1. Ti3SiC2 (P6_3/mmc), K substitutional on Si: r2SCAN meta-GGA q_Bader(K) 0.45 e, local magnetic moment on K 0 μ_B, V_rel 11.4 Å³, shortest potassium-titanium distance 2.83 Å, shortest potassium-silicon distance 3.12 Å, shortest potassium-carbon distance 3.59 Å